Calculated properties

Calculations on one impact of a neutral 25 eV Ar atom on (101)-oriented α-cristobalite SiO2 with surface fluorine at an areal density of 4.9 × 10¹⁴ cm⁻² (incident along the normal, aimed at a point 0.1 Å from the highest Si atom, on a line that passes 0.72 Å from F 1.3 Å above the top and 0.10 Å from Si 0.1 Å below the top, slab at 0 K) with r2SCAN molecular dynamics (remark: one trajectory, not a mean) yield a highest recoil energy among the slab's fluorine atoms of 11.95 eV.